DFT results

Q: What does r2SCAN give for LaNi$_{4}$Ru [P$\bar{6}$2m]?
A: The maximum local moment m$_{max}$ is 0.41 Bohr magnetons, the saturation magnetization is 0.17 T, the abs((N_↑ − N_↓)/(N_↑ + N_↓)) at E$_{F}$ is 46 % and the energy gain of the FM state over the most stable alternative spin configuration is 8.4 meV per magnetic atom.

Task: estimate the r2SCAN result for the (1 1 2) surface of NiPt$_{6}$Al [P4/mmm].
Answer: E$_{vac}$ − E$_{F}$ 5.4 eV